Simulation summary

Formula & Space group & Functional & Remark & Energy of mixing from CaCu3Ge4O12 and CaCu3Si4O12 in the Im-3 structure [meV/atom] \\
\hline
CaCu3Si2Ge2O12 & C2/m & PBEsol+U & doubtful: it includes the strain energy of another functional's geometry & 86.45 \\